[AM05] L12 Cu3Al: N(E) within ~0.2 eV of E_F = 0.293 states/eV per atom, mean Fermi speed = 10.72 10⁵ m/s
[DFT-r2SCAN] tetragonal Ba2EuCaMg2 in #139 (remark: not the ground state): cell volume per atom = 42.9 Å^3/atom